Simulation summary

When AgCu₄ (I4/mmm, No. 139) is calculated with r²SCAN+D4, the electronic density of states near the Fermi level (within about 0.2 eV) is 0.283 states/eV per atom.

When CoAuIn (Imma) is calculated with r²SCAN, the electronic density of states near the Fermi level (within about 0.4 eV) is 0.535 states/eV per atom, the electron spin polarization in an energy window around E_F is -39.02 % and the maximum local spin moment is 1.652 μ_B.

We ran SevenNet-l3i5 (machine-learned potential) on Cd₆SnO₈ (Fm3̄m, No. 225) and found that its modulus of rigidity (Hill average) is 39.87 GPa, its VRH-averaged elastic modulus E is 106.9 GPa, its c11 is 160.4 GPa, its c12 is 87.35 GPa, its c44 is 42.27 GPa and its Poisson's ratio from the Hill-averaged bulk and shear moduli is 0.341.

When the (100) surface plane of cobalt monosilicide (CoSi) (Pnma, No. 62) (d_slab = 7.9 Å) is calculated with r²SCAN, the electronic density of states near the Fermi level (within about 0.2 eV) is 0.481 states/eV per atom, the electron spin polarization in an energy window around E_F is -3.47 % and the maximum local spin moment is 1.263 μ_B.